Simulation summary

1. amorphous In-Ga-Zn oxide (In:Ga:Zn = 2:1:1), O atom (neighbours Ga at 1.84 Å (which has 4 O), In at 2.15 Å (5 O), In at 2.16 Å (6 O); 3.11 Å from the defect) at an O vacancy with one H 2.1 Å away (charge -1; as H on metal; the missing O was bonded to 2 In and 1 Ga; the metals nearest to the vacant site are Ga at 1.5 Å, In at 1.7 Å, In at 2.3 Å, Ga at 3.8 Å and In at 3.9 Å): HSE06 on r²SCAN geometries (remark: such values missed their lab check; a learned potential made the glass; metals trap two of the electrons, and in HSE06 such forms are almost never as stable as charge +1) quadrupole coupling C_Q of ¹⁷O -4.13 MHz, field-gradient asymmetry η 0.80
2. amorphous In-Ga oxide (In:Ga = 3:1), O atom (bonded to 2 In and 1 Ga; 2.99 Å from the defect) at an O vacancy holding one H (charge +1; as H on metal; the missing O was bonded to 3 In; nearest metals In at 2.2 Å, In at 2.5 Å, In at 2.6 Å, In at 2.8 Å and Ga at 3.0 Å): HSE06 on r²SCAN geometries (remark: such values missed their lab check; a learned potential made the glass) quadrupole coupling C_Q of ¹⁷O 4.90 MHz
3. amorphous In2O3, O atom (bonded to 4 In; 3.97 Å from the defect) at interstitial H (charge +1; as a hydroxyl; nearest metals In at 2.6 Å, In at 2.7 Å, In at 2.7 Å, In at 2.9 Å and In at 2.9 Å): HSE06 on r²SCAN geometries (remark: such values missed their lab check; a learned potential made the glass) quadrupole coupling C_Q of ¹⁷O -1.24 MHz
4. amorphous In-Zn oxide (In:Zn = 1:3), O atom (bonded to 1 In and 3 Zn; 3.25 Å from the defect) at an O vacancy (charge +2; the missing O was bonded to 1 In and 3 Zn; nearest metals Zn at 2.3 Å, Zn at 2.3 Å, Zn at 2.5 Å, In at 2.5 Å and Zn at 3.1 Å): HSE06 on r²SCAN geometries (remark: such values missed their lab check; a learned potential made the glass; includes a lasting rearrangement of the glass) quadrupole coupling C_Q of ¹⁷O 2.37 MHz
5. a-In–Ga–Zn–O with cation ratio In:Ga:Zn = 3:1:1, O atom (bonded to 2 In and 1 Ga; 3.32 Å from the defect) at an O vacancy (charge 0; the missing O was bonded to 3 In and 1 Zn; nearest metals In at 2.0 Å, In at 2.1 Å, Zn at 2.5 Å, In at 2.7 Å and Zn at 2.9 Å): LAK on r²SCAN geometries (remark: such values missed their lab check; a learned potential made the glass; it may ionize in a larger cell) quadrupole coupling C_Q of ¹⁷O 5.06 MHz
6. amorphous In-Ga mixed oxide with a molar In-to-Ga ratio of 1:2, O atom (bonded to 2 In and 2 Ga; 3.68 Å from the defect) at interstitial H (charge +1; as a hydroxyl; nearest metals Ga at 2.4 Å, In at 2.6 Å, Ga at 3.1 Å, Ga at 3.2 Å and In at 3.2 Å): r²SCAN (remark: such values missed their lab check; a learned potential made the glass; includes a lasting rearrangement of the glass) quadrupole coupling C_Q of ¹⁷O -2.31 MHz, field-gradient asymmetry η 0.41
7. amorphous Ga-Zn mixed oxide with a molar Ga-to-Zn ratio of 1:1, O atom (bonded to 2 Ga and 1 Zn; 2.55 Å from the defect) at interstitial H (charge +1; as a hydroxyl; nearest metals Ga at 2.3 Å, Ga at 2.3 Å, Zn at 2.4 Å, Ga at 2.7 Å and Zn at 3.0 Å): r²SCAN (remark: such values missed their lab check; a learned potential made the glass; includes a lasting rearrangement of the glass) quadrupole coupling C_Q of ¹⁷O 2.81 MHz, field-gradient asymmetry η 0.68
8. amorphous Ga-Zn oxide (Ga:Zn = 5:1), O atom (bonded to 1 Ga and 3 Zn; 3.07 Å from the defect) at interstitial H (charge -1; as H on metal; nearest metals Zn at 1.6 Å, Ga at 1.7 Å, Ga at 3.0 Å, Ga at 3.1 Å and Ga at 3.6 Å): HSE06 on r²SCAN geometries (remark: such values missed their lab check; a learned potential made the glass; usually not the lowest form at this charge) quadrupole coupling C_Q of ¹⁷O -4.16 MHz
9. amorphous In-Zn mixed oxide with a molar In-to-Zn ratio of 2:1, O atom (bonded to 3 In and 1 Zn; 3.14 Å from the defect) at interstitial H (charge +1; as a hydroxyl; nearest metals In at 2.6 Å, In at 2.7 Å, In at 3.0 Å, In at 3.1 Å and In at 3.1 Å): r²SCAN (remark: such values missed their lab check; a learned potential made the glass; includes a lasting rearrangement of the glass; the sign means little, as η is near 1) quadrupole coupling C_Q of ¹⁷O -2.10 MHz, field-gradient asymmetry η 0.90
10. a-In–Ga–Zn–O with cation ratio In:Ga:Zn = 4:2:3, O atom (bonded to 2 In, 1 Ga and 1 Zn; 2.77 Å from the defect) at an O vacancy with one H 3.7 Å away (charge -1; as H on metal; the missing O was bonded to 1 In, 1 Ga and 2 Zn; the metals nearest to the vacant site are Zn at 1.6 Å, In at 2.0 Å, In at 2.2 Å, Zn at 2.3 Å and Ga at 3.0 Å): LAK on r²SCAN geometries (remark: such values missed their lab check; a learned potential made the glass; it may ionize in a larger cell; metals trap two of the electrons, and in HSE06 such forms are almost never as stable as charge +1) quadrupole coupling C_Q of ¹⁷O 1.74 MHz
11. a-In–Ga–Zn–O with cation ratio In:Ga:Zn = 1:4:1, O atom (bonded to 1 In and 2 Ga; 3.43 Å from the defect) at interstitial H (charge -1; as a hydroxyl; nearest metals Ga at 2.5 Å, Ga at 2.6 Å, In at 2.8 Å, Ga at 2.8 Å and Ga at 3.6 Å): LAK on r²SCAN geometries (remark: such values missed their lab check; a learned potential made the glass; metals trap two of the electrons, and in HSE06 such forms are almost never as stable as charge +1) quadrupole coupling C_Q of ¹⁷O 5.05 MHz
12. amorphous Ga-Zn mixed oxide with a molar Ga-to-Zn ratio of 2:1, O atom (bonded to 2 Ga and 1 Zn at 1.84 to 1.97 Å), quenched sample no. 8, free of defects: HSE06 on r²SCAN geometries (remark: such values missed their lab check; a learned potential made the glass) quadrupole coupling C_Q of ¹⁷O 5.34 MHz